Simulation summary

Formula  Case  Functional  Remark  Result
isolated neutral He–Y diatomic system  lowest electronic state found, relative to the separate atoms  scalar-relativistic Hartree-Fock  not checked against measurements  pair interaction energy at an interatomic distance of 0.07 Å 9328.8 eV; pair interaction energy at an interatomic distance of 0.1 Å 5463.4 eV; pair interaction energy at an interatomic distance of 0.125 Å 3794.6 eV; pair interaction energy at an interatomic distance of 0.15 Å 2752.6 eV; pair interaction energy at an interatomic distance of 0.2 Å 1592.9 eV; pair interaction energy at an interatomic distance of 0.25 Å 1021.8 eV
isolated neutral Mo–Ru diatomic system  lowest electronic state found, relative to the separate atoms  scalar-relativistic MP2  not checked against measurements; less sure, as one determinant describes the pair poorly  pair interaction energy at an interatomic distance of 1.1 Å 104.7 eV; pair interaction energy at an interatomic distance of 2 Å -1.730 eV
an isolated pair of neutral Zr and I atoms  lowest electronic state found, relative to the separate atoms  scalar-relativistic LDA  not checked against measurements  pair interaction energy at an interatomic distance of 0.35 Å 8279.7 eV; pair interaction energy at an interatomic distance of 0.4 Å 5674.2 eV; pair interaction energy at an interatomic distance of 0.45 Å 4062.2 eV; pair interaction energy at an interatomic distance of 0.5 Å 3020.4 eV; pair interaction energy at an interatomic distance of 0.6 Å 1745.3 eV; pair interaction energy at an interatomic distance of 0.7 Å 1021.5 eV
an isolated pair of neutral Mn and Xe atoms  lowest electronic state found, relative to the separate atoms  scalar-relativistic CCSD(T)  not checked against measurements  pair interaction energy at an interatomic distance of 1 Å 174.0 eV; pair interaction energy at an interatomic distance of 1.1 Å 113.9 eV; pair interaction energy at an interatomic distance of 1.2 Å 77.39 eV; pair interaction energy at an interatomic distance of 1.3 Å 52.67 eV; pair interaction energy at an interatomic distance of 1.4 Å 36.20 eV; pair interaction energy at an interatomic distance of 1.5 Å 25.21 eV
isolated neutral He–Ge diatomic system  lowest electronic state found, relative to the separate atoms  scalar-relativistic r2SCAN  not checked against measurements  pair interaction energy at an interatomic distance of 2.2 Å 0.099 eV; pair interaction energy at an interatomic distance of 2.4 Å 0.043 eV
isolated neutral Y–Cs diatomic system  lowest electronic state found, relative to the separate atoms  scalar-relativistic MP2  not checked against measurements  pair interaction energy at an interatomic distance of 1.4 Å 68.55 eV; pair interaction energy at an interatomic distance of 1.5 Å 48.54 eV; pair interaction energy at an interatomic distance of 1.6 Å 34.69 eV; pair interaction energy at an interatomic distance of 1.8 Å 17.90 eV; pair interaction energy at an interatomic distance of 2 Å 9.132 eV; pair interaction energy at an interatomic distance of 2.2 Å 4.633 eV
isolated neutral Ar–K diatomic system  lowest electronic state found, relative to the separate atoms  scalar-relativistic Hartree-Fock  not checked against measurements  pair interaction energy at an interatomic distance of 0.45 Å 1078.0 eV; pair interaction energy at an interatomic distance of 0.5 Å 819.0 eV; pair interaction energy at an interatomic distance of 0.6 Å 507.3 eV; pair interaction energy at an interatomic distance of 0.7 Å 336.6 eV; pair interaction energy at an interatomic distance of 0.8 Å 224.5 eV; pair interaction energy at an interatomic distance of 0.9 Å 148.0 eV
isolated neutral Nb–Hf diatomic system  lowest electronic state found, relative to the separate atoms  scalar-relativistic CCSD(T)  not checked against measurements; lacks spin-orbit coupling, which matters here  pair interaction energy at an interatomic distance of 2.2 Å -2.906 eV
isolated neutral Si–Sb diatomic system  lowest electronic state found, relative to the separate atoms  scalar-relativistic CCSD(T)  not checked against measurements  pair interaction energy at an interatomic distance of 2.2 Å -2.476 eV
isolated neutral Rb–Pt diatomic system  lowest electronic state found, relative to the separate atoms  scalar-relativistic r2SCAN  not checked against measurements; lacks spin-orbit coupling, which matters here  pair interaction energy at an interatomic distance of 1.8 Å 3.398 eV; pair interaction energy at an interatomic distance of 2 Å -0.285 eV; pair interaction energy at an interatomic distance of 2.2 Å -1.616 eV
isolated neutral Ne–Y diatomic system  lowest electronic state found, relative to the separate atoms  scalar-relativistic r2SCAN  not checked against measurements  pair interaction energy at an interatomic distance of 1.1 Å 45.68 eV; pair interaction energy at an interatomic distance of 1.2 Å 30.94 eV; pair interaction energy at an interatomic distance of 1.3 Å 20.81 eV; pair interaction energy at an interatomic distance of 1.4 Å 13.85 eV; pair interaction energy at an interatomic distance of 1.5 Å 9.137 eV; pair interaction energy at an interatomic distance of 1.6 Å 5.996 eV
isolated neutral Ge–Y diatomic system  lowest electronic state found, relative to the separate atoms  scalar-relativistic CCSD(T)  not checked against measurements  pair interaction energy at an interatomic distance of 0.9 Å 229.4 eV; pair interaction energy at an interatomic distance of 1 Å 150.1 eV; pair interaction energy at an interatomic distance of 1.1 Å 99.49 eV; pair interaction energy at an interatomic distance of 1.2 Å 66.21 eV; pair interaction energy at an interatomic distance of 1.3 Å 43.69 eV; pair interaction energy at an interatomic distance of 1.4 Å 28.73 eV